First-principles data

crystal & symmetry & case & method & result & observed \\
\hline
MnS$_{2}$ & P$\bar{3}$m1, trigonal & - & LDA & density of states within about 0.2 eV of the Fermi level 0.778 states/eV per atom; mean Fermi velocity 3.100 10⁵ m/s; spin polarisation near the Fermi level -21.55 %; largest spin moment on one atom 2.114 μB & MnS2 (Pa-3): ordered moment = 5 μB (for Mn, 4.2 K) \\
β-GaS & P6$_{3}$/mmc, hexagonal & shear strain of +1.12% between the [1$\bar{1}$00] and [11$\bar{2}$0] directions & r2SCAN+D3(BJ) & lowest optical phonon at the zone centre (negative if imaginary) 21.59 cm⁻¹ & - \\